{"compound": "Ta3Al2", "space_group": "No. 65", "system": "compare: mixture", "method": "DFT (LDA)", "volume in the local-density approximation [Å³/atom]": 16.28, "E_form calculated within the LDA [eV per atom]": -0.223}